LaFCl2 [R3m] / DD-r2SCANH / theoretical band gap: 7.53 eV
Th3Te3H3IBr2 [Cm] / HISS / theoretical band gap: 2.84 eV